Calculated properties

Formula, Space group, Case, Functional, Result
Sc4Ni3Ru, Im-3m, "(110) surface, slab: large", r2SCAN, H₂O adsorption energy (r2SCAN) -0.94 eV; NH₃ adsorption energy (r2SCAN) -0.98 eV; r²SCAN relative adsorption energy ΔΔE_ads(H₂O − NH₃) 0.038 eV
CuAl2-type NiZr₂, -, (211) surface, r2SCAN, H₂O adsorption energy (r2SCAN) -1.02 eV; NH₃ adsorption energy (r2SCAN) -1.23 eV; r²SCAN relative adsorption energy ΔΔE_ads(H₂O − NH₃) 0.212 eV
BaCu₃Sb₂, "C2/m, #12", (001) surface, r2SCAN, H₂O adsorption energy (r2SCAN) -0.79 eV; NH₃ adsorption energy (r2SCAN) -0.71 eV; r²SCAN relative adsorption energy ΔΔE_ads(H₂O − NH₃) -0.082 eV
Ag₅Ca₆Pt, "Cmmm, #65", (100) surface, r2SCAN, H₂O adsorption energy (r2SCAN) -0.83 eV; NH₃ adsorption energy (r2SCAN) -0.80 eV; r²SCAN relative adsorption energy ΔΔE_ads(H₂O − NH₃) -0.030 eV
Bi₂NiPr, "P4/nmm, #129", (001) surface, r2SCAN, H₂O adsorption energy (r2SCAN) -0.67 eV; NH₃ adsorption energy (r2SCAN) -0.72 eV; r²SCAN relative adsorption energy ΔΔE_ads(H₂O − NH₃) 0.053 eV
AsCoNi, "Amm2, #38", (120) surface, r2SCAN, H₂O adsorption energy (r2SCAN) -0.79 eV; NH₃ adsorption energy (r2SCAN) -1.24 eV; r²SCAN relative adsorption energy ΔΔE_ads(H₂O − NH₃) 0.444 eV
Hf₃InRu₄, "R3̄m, #166", -, r2SCAN, H₂O adsorption energy (r2SCAN) -0.79 eV; NH₃ adsorption energy (r2SCAN) -0.95 eV; r²SCAN relative adsorption energy ΔΔE_ads(H₂O − NH₃) 0.16 eV
cubic perovskite BRh₃Sc, -, (100) surface, r2SCAN, H₂O adsorption energy (r2SCAN) -0.84 eV; NH₃ adsorption energy (r2SCAN) -1.03 eV; r²SCAN relative adsorption energy ΔΔE_ads(H₂O − NH₃) 0.187 eV
Ir₃La₆Pd, "P2₁/m, #11", (102̄) surface, r2SCAN, H₂O adsorption energy (r2SCAN) -0.72 eV; NH₃ adsorption energy (r2SCAN) -0.74 eV; r²SCAN relative adsorption energy ΔΔE_ads(H₂O − NH₃) 0.019 eV
HfMoSi, Pnma, (210) surface, r2SCAN, H₂O adsorption energy (r2SCAN) -0.96 eV; NH₃ adsorption energy (r2SCAN) -1.26 eV; r²SCAN relative adsorption energy ΔΔE_ads(H₂O − NH₃) 0.295 eV
Ni2TiO4, Cmmm, "(201) surface, slab: large", r2SCAN, H₂O adsorption energy (r2SCAN) -0.80 eV; NH₃ adsorption energy (r2SCAN) -1.08 eV; r²SCAN relative adsorption energy ΔΔE_ads(H₂O − NH₃) 0.277 eV
TiTaMo, C2/m, (20-1) surface, r2SCAN, H₂O adsorption energy (r2SCAN) -0.83 eV; NH₃ adsorption energy (r2SCAN) -1.01 eV; r²SCAN relative adsorption energy ΔΔE_ads(H₂O − NH₃) 0.183 eV
ZnAlSbTe, R3m, (11-20) surface, r2SCAN, H₂O adsorption energy (r2SCAN) -1.10 eV
Ni13Ir3, Amm2, (111) surface, r2SCAN, H₂O adsorption energy (r2SCAN) -0.57 eV; NH₃ adsorption energy (r2SCAN) -0.97 eV; r²SCAN relative adsorption energy ΔΔE_ads(H₂O − NH₃) 0.404 eV
AgAlLi₂, "F4̄3m, #216", (111) surface, r2SCAN, H₂O adsorption energy (r2SCAN) -0.62 eV; NH₃ adsorption energy (r2SCAN) -0.62 eV; r²SCAN relative adsorption energy ΔΔE_ads(H₂O − NH₃) -0.002 eV
α-WB, I41/amd, -, r2SCAN, H₂O adsorption energy (r2SCAN) -0.75 eV